Calculated properties

Formula, Theory, Remark, Calculated maximum gap around the Fermi energy [eV], Calculated HOMO-LUMO gap [eV]
double perovskite RuLa2NaO6, r2SCAN+D3(BJ)-ATM, not the ground state, 1.159, 1.159